{"compound": "cubic Nb3InN4", "space_group": "Pm-3m", "method": "PET-OMAD-S (machine-learned potential)", "remark": "doubtful: the cell and its end members may not have kept one structure", "InN–NbN mixing energy (Fm-3m endmembers as reference) [meV per atom]": 192.8}